Computed values

With r2SCAN+rVV10, we obtain for RuO4 adsorbed on a full inhibitor layer of iodoethane (bound by EtI → C2H4* + I* + ½ H2; 2.5 per nm²) on Ru (0001), bare (1.57 nm² of surface per supercell) (remark: the inhibitors move aside, over an unknown barrier) a shortest O–Ru distance between the molecule and the surface (O in the molecule, Ru in the surface) of 1.94 Å, a h(Ru) of the precursor above the uppermost heavy atom of the unperturbed layer of 0.6 Å and a Bader net charge of the adsorbate of -1.43 e.